| Crystal | Space group | System | Method | Remark | Result |
|---|---|---|---|---|---|
| initially bare Si(111), with adatoms and rest atoms (2×2), after adsorbing 1.3 H per nm² | - | reaction 1/2 H2(g) → H(surface), 1.53 nm² cell | HSE06//r2SCAN+rVV10 | r2SCAN+rVV10 missed its lab check on metals | integral reaction energy at this coverage, averaged from zero coverage -0.99 eV |
| F-adsorbed Al(100) (θ = 3.1 F/nm², initially adsorbate-free surface) | - | reaction F(g) → F(surface), surface area of 1.27 nm² per cell | r2SCAN+rVV10 | this method missed its lab check; a rebuilt layer, which a real surface needn't reach | integral reaction energy at this coverage, averaged from zero coverage -5.51 eV |
| NH₂NH adsorbed on the Cu(111) surface | - | - | rev-vdW-DF2 | - | d_min(N–Cu), adsorbate N to surface Cu 2.00 Å; adsorbate N–H bond length 1.03 Å; d(N–N) in the adsorbate 1.45 Å |
| gaseous GaEt3(C2H4) | - | - | PBE0-D3(BJ) | - | permanent dipole moment 1.29 D; E_HOMO -6.60 eV; computed H-L gap 5.88 eV; E_ZPE 648.7 kJ/mol; S⦵(298 K) 524 J/(mol K); harmonic frequency of the strongest IR band 3025 1/cm |
| an isolated pair of neutral Xe and Os atoms | - | lowest electronic state found, relative to the separate atoms | scalar-relativistic r2SCAN | not checked against measurements; lacks spin-orbit coupling, which matters here | pair interaction energy at an interatomic distance of 3.25 Å -0.054 eV |
| wurtzite Al0.75Sc0.25N with O on 6.25% of the anion sites and compensating vacancies on 2.08% of the cation sites | - | (0001) film at +1% biaxial strain, one quasi-random Al35Sc12N45O3 cell | DFT (r2SCAN) | not checked against measurements | κ_⊥ (static, perpendicular to c, fixed strain) 9.04; ε_zz (static, z ∥ c) at constant strain 11.96 |
| SiH2(NHtBu)2 adsorbed on bare monoclinic HfO2(-111) | - | non-dissociative adsorption, θ = 0.76 nm⁻² | rev-vdW-DF2//r2SCAN+rVV10 | not checked against measurements; at best metastable, as a reacted form is lower in r2SCAN+rVV10 | adsorption energy (negative if bound) -2.01 eV |
| amorphous InGaZnO₄ at zero adsorbate coverage | - | etch step *GaF2 + HF(g) → *GaF2-F + H (on 1 O) (HF splitting its H-F bond; once the site has reacted with 2 HF), surface area of 1.16 nm² per cell | rev-vdW-DF2//r2SCAN+rVV10 | not checked against measurements; a lower path may exist; a surface atom is also pulled from its site; one patch of a glass that a learned potential made; other bonds change too; the product isn't quite the equation's | barrier height for the reverse reaction 0.56 eV |
| gaseous GaMe(OMe)2⁺ | - | doublet, rearranged, cation of: dimethoxo(methyl)gallium | ωB97X-D3(BJ) | - | zero-point energy 3.226 eV |
| alpha-Ti | P63/mmc | Ge on Ti's site next to a vacancy of Ti, in the lowest form on its migration path | DFT-PBEsol | a rival form or path lies close; this method missed its lab check | lowest principal value of the force dipole tensor (positive when it dilates the crystal) -11.0 eV; intermediate eigenvalue of the elastic dipole tensor (positive for lattice expansion) -8.4 eV; largest principal value of the elastic dipole tensor (positive for lattice expansion) -6.1 eV |
| In-Ga-Zn oxide (amorphous, 1:3:2 metal atomic ratio) | - | O atom (bonded to 1 In and 2 Ga; 3.33 Å from the defect) at interstitial H (charge -1; as H on metal; nearest metals In at 1.8 Å, Ga at 2.7 Å, Ga at 2.7 Å, Zn at 2.8 Å and Zn at 2.9 Å) | DFT (r2SCAN) | such values missed their lab check; a learned potential made the glass; usually not the lowest form at this charge | oxygen-17 quadrupolar coupling C_Q 4.72 MHz; quadrupolar asymmetry parameter η_Q 0.80 |
| diamond (carbon) | - | Asᵢ, 300 K, defect conc. 1E20/cm3, q = +1, 2 unpaired e⁻, relaxation-time approx., excl. free-carrier scattering | HSE06 (partly with r2SCAN force constants) + T-matrix and Boltzmann transport | the same calculation in r2SCAN missed its lab check on dopants that give free carriers; leaves out scattering by the defect's spin or reorientation; from a small supercell, whose images affect the defect strongly | vibrational frequency below which modes carry 50% of the phonon heat flux 5.0 THz; phonon mean free path (MFP) at which cumulative κ reaches 50% of the total 170 nm |
| β-Si3N4 | P63/m | Se on N's site, 2c (on the threefold axis) N site, charge +1, no free-carrier scattering, 1e20 defects/cm³, averaged over directions | HSE06 (partly with r2SCAN force constants) + T-matrix and Boltzmann transport | the same calculation in r2SCAN missed its lab check on dopants that give free carriers; the defect's scattering is probably a little low; this method makes the pure crystal's conductivity far too high | phonon thermal conductivity at 300 K with defect-induced force-constant changes but no mass difference 130 W m⁻¹ K⁻¹ |
| SiGe (F-43m) with C on 1.56% of the Ge sites (3.7×10²⁰ cm⁻³) | - | ordered alloy, periodic array of neutral dopants, at the undoped r2SCAN lattice, no spin-orbit coupling | DFT (r2SCAN) | not checked against measurements | host-core-aligned shift of the valence band maximum (VBM) with doping -0.008 eV; unfolded spectral weight of the valence band maximum 98 %; proportion of the VBM wavefunction residing on C 0.5 %; CBM energy of the doped crystal relative to the pristine CBM, after alignment at the host cores -0.028 eV; conduction-band-edge spectral weight after doping 92 %; C-projected weight of the conduction-band edge 1.3 % |
| elementary step Si₃H₈* + * → SiH₃SiH₂* + SiH₃* on tetragonal MoSi₂(112) with Si termination | - | - | r2SCAN+rVV10//rev-vdW-DF2 | not checked against measurements | Δ_rE for separately adsorbed species -1.47 eV |
| reaction I2* → 2 I* on Ru/Si-terminated CsCl-type RuSi(110) | - | - | harmonic transition-state theory on optB88-vdW//rev-vdW-DF2 | the same calculation in rev-vdW-DF2 missed its lab check on barriers; no saddle, as the path falls straight to the products; a reactant or product has no intact minimum | log10 of the backward rate constant in site⁻¹ s⁻¹ at 300 °C and unit coverages 2.6 |
| gaseous Cu(acac)Cl | - | acac: acetylacetonate | ωB97X-D3(BJ) | - | total dipole moment 6.90 D |
| hafnium zirconate (HfZrO₄) | P-1 | Y_Zr, alloy with ordered site occupancies | r2SCAN with HSE06 band edges + a polaron self-interaction correction | a charge may not be stable; this method missed its lab check on levels | ZPL (e⁻ capture at q = 0) 4.59 eV; relaxation energy E_rel (electron capture, initial charge 0) 1.07 eV; average vibrational quantum for electron capture by a centre of charge 0 50 meV; lower bound on the electron–phonon coupling strength (Huang–Rhys S) for electron capture at defect charge 0 21.5; classical barrier for nonradiative electron capture in the 0 charge state 2.89 eV; emission FWHM at 300 K for electron capture in charge state 0 0.63 eV |
| aqueous-phase scission of the indium–oxygen bond in InF₂(H₂O)-OIn(OH)₂(H₂O) (a molecular model for In₂O₃) by the F⁻ ion | - | with 3 extra explicit water molecules and 1 M etchant, route where the new group first attaches to the metal | ωB97M-V/C-PCM//B3LYP-D4 | this method missed its lab check; the metal has fewer neighbors than in many solids, so may react far more easily than its film; the metal may hold too few waters; ωB97M-V's barriers on metals are below measured ones; forms with a further bridge, which can be much lower, were left out | Gibbs free energy of activation ΔG‡ at 25 °C for the greatest climb from the reactants or any previously reached minimum 61.7 kJ/mol; log10 of the Eyring rate constant per bond (s⁻¹) at 25 °C and 1 M etchant 2.0 |
| interstitial H in amorphous In-Zn oxide (In:Zn = 2:1) | - | 168-atom sample no. 4 | HISS + transition-state theory with r2SCAN prefactors | a learned potential made the glass; the activation energy is too high, to judge by measurements | base-10 logarithm of the defect diffusivity in cm²/s at 100 °C in the +1 charge state -19.6; base-10 logarithm of the defect diffusivity in cm²/s at 200 °C in the +1 charge state -15.9; base-10 logarithm of the defect diffusivity in cm²/s at 300 °C in the +1 charge state -13.5; base-10 logarithm of the defect diffusivity in cm²/s at 400 °C in the +1 charge state -11.8 |
| α-phase Al₂O₃(0001) surface after hydroxylation, with an areal density of bridging OH of 15.3 nm⁻² | - | reaction O-H* + Si2Cl6 → O-Si(SiCl3)Cl2* + HCl (first ligand exchange; SiCl3 = trichlorosilyl), A = 1.37 nm² per surface cell | RPBE//r2SCAN+rVV10 | not checked against measurements; that state lies past the path's highest saddle | reactant adsorption energy (negative if bound) 1.11 eV |
| B-doped tetragonal (P42/nmc) HfO₂ with B on 6.25% of cation sites and compensating vacancies on 1.56% of O sites | - | σ = 0, single SQS configuration, Hf₃₀B₂O₆₃ | hybrid DFT (HSE06) | the same calculation in r2SCAN+rVV10 missed its lab check; the tetragonal cell is distorted, and is tetragonal only on average | ⟨ε^S⟩, static relative permittivity 26.4; smallest principal static relative permittivity, strain-clamped 19.8; intermediate principal value of the clamped static dielectric tensor 26.8; maximum principal static dielectric constant, strain-clamped 32.5 |
| vertical stack of monolayer MoSe₂ (top) and polar monolayer CuBiP₂Se₆ (bottom) | - | cells: 2×2 on 1×1, polar layer: strained to match, dipole toward MoSe₂, Cu side at the interface | optB86b-vdW | not checked against measurements | layer-layer binding energy 21.18 meV Å⁻²; distance from the top atomic plane of the lower layer to the bottom atomic plane of the upper layer 3.300 Å; electrostatic potential step ΔV (upper minus lower vacuum) 0.305 V |
| RuAl | Pm-3m | (211) surface | r2SCAN+rVV10//rev-vdW-DF2 | not checked against measurements | E_surf 3.0 J/m2 |
| VCl₃I⁻(g) → VCl₃(g) + I⁻(g) | - | - | ωB97M-V//ωB97X-D3(BJ) | not checked against measurements; unsure, as CCSD(T) disagrees | energy change on dissociation at 0 K 2.76 eV |
| TiN(111), with a full layer of NH in the places of the next N | - | reaction N-H* + MoO2Cl2 → N-MoO2Cl* + HCl (first ligand exchange), A = 0.93 nm² per surface cell | rev-vdW-DF2//r2SCAN+rVV10 | not checked against measurements | E_rxn at the most stable site found (separated products vs. separated reactants) -0.87 eV |
| In-Ga-Zn oxide (amorphous, 10:1:1 metal atomic ratio) | - | In atom (bonded to 6 O; to 5 O without the defect; 2.76 Å from the defect) at interstitial H (charge -1; as a hydroxyl; nearest metals In at 2.5 Å, In at 2.6 Å, In at 2.8 Å, In at 2.8 Å and Zn at 3.4 Å) | HSE06 on r2SCAN geometries | such values missed their lab check, which had only other elements; a learned potential made the glass; it may ionize in a larger cell; metals trap two of the electrons, and in HSE06 such forms are almost never as stable as charge +1; the sign means little, as η is near 1 | ¹¹⁵In nuclear quadrupole coupling constant (C_Q) 159 MHz |
| Si₃Ge (space group P-4m2) with 4.17% of the Si atoms replaced by In (1.5×10²¹ cm⁻³) | - | ordered alloy, periodic array of neutral dopants, site beside 2 Si and 2 Ge, at the undoped r2SCAN lattice, site symmetry mm2, no spin-orbit coupling | DFT (r2SCAN) | not checked against measurements; another form is close in energy, and other methods may prefer it | ratio of free-hole concentration to dopant concentration 1 |
| ordinary oxygen site in the vicinity of the interface of amorphous HfO₂ on amorphous InGaZnO₄ | - | 0.9 Å into the amorphous InGaZnO4 from interface 2, total charge +1, reaction: O-H → H on another O, sought towards the channel's middle | DFT (r2SCAN) | one path at one site in one model; not checked against measurements | activation energy of the forward reaction 0.99 eV; backward barrier 0.76 eV; reaction energy, ΔE 0.23 eV |
| 4H-carborundum | - | In_Si, 4H polytype, charge 0, spin 1/2, on the hexagonal site of Si, about C1 symmetry, nucleus: In with 4 C at 2.10 to 2.18 Å, part of the defect, 2.18 Å from the atom with the most spin | r2SCAN on HSE06 geometries | the isotropic part lacks core polarization | isotropic part of the ¹¹⁵In hyperfine interaction -214 MHz; ¹¹⁵In anisotropic HF coupling A_aniso (A∥ = A_iso + 2A_aniso) 54.4 MHz |
| tetragonal (P42/nmc) Hf₀.₅Zr₀.₅O₂ doped with 6.25 at.% Ce (cation basis) | - | in-plane lattice fixed to the polar phase's (001) plane at -1% biaxial strain, most stable orientation of this phase, one Hf₁₅Zr₁₅Ce₂O₆₄ special quasirandom structure | DFT (LDA) | the same calculation in r2SCAN+rVV10 missed its lab check | total energy relative to the ferroelectric orthorhombic (Pca2_1) film 23.0 meV per formula unit |
| monoclinic HfO2(010) between TiN(001) electrodes with 3.7 more O per nm² | - | O atom (bonded to 1 Ti at 1.94 Å and 2 Hf at 2.02 to 2.29 Å; 5.2 Å from the defect's centre; 2.0 Å into the monoclinic HfO2(010) from the electrode's outer plane) at an O vacancy (4.3 Å into the monoclinic HfO2(010) from the electrode's outer plane) in a stack | r2SCAN ΔSCF | atoms' shifts narrowly missed their lab check; one small model of the interface; includes a wider rearrangement of the stack; the oxide's binding energies are probably too high | binding energy of the oxygen 1s core level from the Fermi energy, calibrated using one experimental line 530.30 eV |